hexagonal SiC (space group P6_3mc), Ti_Si at the C-core 90° Shockley partial in the basal plane, 4H polytype, Burgers vector 1/3⟨1-100⟩, line along ⟨11-20⟩, glide plane (0001), core structure: glide set, with the double-period reconstruction, one defect per 12.3 Å of line; HSE06 on r2SCAN geometries (remark: not checked against measurements); stable q (core site, EF − EV = Eg/2): 0.00 e; thermodynamically stable defect charge state in bulk, midgap Fermi level: 0.00 e; (0/-2) transition level above the bulk valence band maximum for the defect at the dislocation core: 2.37 eV; bulk defect level (0/-1) above Ev: 3.00 eV
one excess Na atom in hydrogenated a-SiCN at 21 at.% H, EF − E_VBM = Eg/2; PBEsol on r2SCAN geometries (remark: not checked against measurements; the glass is a bond-switching model; the cell was lower at charge 0, which isn't counted; the guest binds to a flaw of the glass in some cells); preferred charge state: 1 e